Simulation summary

Crystal, Symmetry, Case, Theory, Remark, Result
α-quartz SiO2, P3221, "F on O's site next to interstitial H, net spin 1 μB at charge +1 and 0 μB at charge 0", HSE06, one charge is never the lowest (negative U), (1+/0) defect level above the top of the valence band 1.19 eV; donor ionization energy (1+/0) 6.63 eV
Mo interstitial in a-MgAl2O4, -, mean over cells' lowest sites, r²SCAN, not checked against measurements; a learned potential made the glass, (4+/3+) defect level above the top of the valence band 1.51 eV; (3+/2+) defect level above the top of the valence band 2.44 eV; (2+/1+) defect level above the top of the valence band 2.75 eV; (1+/0) defect level above the top of the valence band 3.57 eV
4H-SiC, P63mc, "Y on Si's site, on the quasi-cubic site of Si, net spin 1 μB at charge 0 and 0 μB at charge -1", DD-r²SCAN, -, acceptor ionization energy (0/1−) 0.96 eV; (0/1−) defect level below the bottom of the conduction band 2.54 eV
sphalerite (ZnS), -, "P substitutional on S (P_S), net spin 0 μB at charge +3 and 1 μB at charge +2", HSE06, it has rearranged away from the named sites; one charge is never the lowest (negative U), (3+/2+) defect level above the top of the valence band 0.10 eV; (3+/2+) defect level below the bottom of the conduction band 3.28 eV
silicon carbodiimide nitride (Si2CN4), Aea2, substitutional erbium on the carbon site, r²SCAN with HSE06 band edges, the host's gap may be too narrow; the carriers may be the host's own; this method missed its lab check; 4f levels left out, acceptor ionization energy (0/1−) 2.83 eV; (0/1−) defect level below the bottom of the conduction band 2.94 eV
ordered GeSe0.75S0.25, P-1, "vanadium substitutional on Ge, an ordered alloy, on the 2i site with 1 S + 2 Se neighbours at a mean 2.53 Å", r²SCAN+rVV10 with HSE06 band edges, not converged with the cell's size; less sure for a partly filled d or f shell; a charge may not be stable; this method missed its lab check, (1+/0) defect level above the top of the valence band 0.07 eV; donor ionization energy (1+/0) 1.39 eV
wurtzite GaN, -, "As–Li complex (As_N–Li_i), in its lowest form at each charge", HSE06, the pair may not be bound; not checked against measurements, (2+/1+) defect level above the top of the valence band 0.06 eV; pressure coefficient of the (+2/+1) transition level relative to the valence band maximum -3 meV/GPa; pressure coefficient of the energy separation from the (+2/+1) level up to the CBM 41 meV/GPa
inverse spinel Zn2SnO4, P4122, "As substitutional on O (As_O), on the 8d site with 3 Zn + 1 Sn neighbours at a mean 2.04 Å", DD-RSH-CAM, a lower state may be missing; an unsure finite-size correction; the carriers may be the host's own; a charge may not be stable; the host's gap may be too wide; this method missed its lab check, (7+/5+) defect level above the top of the valence band 1.27 eV; (7+/5+) defect level below the bottom of the conduction band 3.51 eV
monoclinic ZrO2, -, "Mo substitutional on Zr (Mo_Zr), in its lowest form at each charge", HSE06, not checked against measurements, (1+/0) defect level above the top of the valence band 2.69 eV; pressure coefficient of the (+1/0) transition level relative to the valence band maximum 7 meV/GPa; pressure coefficient of the energy separation from the (+1/0) level up to the CBM -11 meV/GPa
single Bi atom inserted into an amorphous SiN:H network with 20 at.% H, -, mean over cells' lowest sites, r²SCAN+rVV10 on r²SCAN geometries, not checked against measurements; the glass is a bond-switching model; the guest binds to a flaw of the glass in some cells, (3+/2+) defect level above the top of the valence band 0.40 eV; (2+/1+) defect level above the top of the valence band 0.95 eV; (1+/0) defect level above the top of the valence band 1.54 eV; acceptor ionization energy (0/1−) 2.20 eV
an extra Ni atom in amorphous La2O3, -, mean over cells' lowest sites, DD-PBE0 on r²SCAN geometries, not checked against measurements; a learned potential made the glass, (3+/2+) defect level above the top of the valence band 1.24 eV; (2+/1+) defect level above the top of the valence band 2.77 eV
cubic ZnSe, -, "Li–vacancy complex (Li_Zn–V_Se), in its lowest form at each charge", r²SCAN, not checked against measurements, (1+/1−) defect level above the top of the valence band 1.31 eV; pressure coefficient of the (+1/-1) transition level relative to the valence band maximum -116 meV/GPa; pressure coefficient of the energy separation from the (+1/-1) level up to the CBM 181 meV/GPa